crystal; symmetry; method; heat of formation [eV/atom]
CsCu3S2; P-3m1; r2SCAN; -0.6